Task: estimate the DFT (PBEsol) result for NaMgTeI [P3m1].
Answer: directional harmonic mean hole mass ⟨1/mh*⟩⁻¹ 0.450 m0, isotropic shear modulus μ (Hill approximation) 9.07 GPa, modulus of elasticity (Hill average) 24.09 GPa, C11 39.98 GPa and C12 16.28 GPa

Task: estimate the hybrid DFT (HSE06) result for ZrRh2Cu [P4/mmm].
Answer: heat of formation -0.77 eV per atom